Calculated properties

rev-vdW-DF2 run on L12 NbZn3 (space group Pm-3m) finished: shortest Nb-Zn distance = 2.770 Å, shortest Zn-Zn distance = 2.770 Å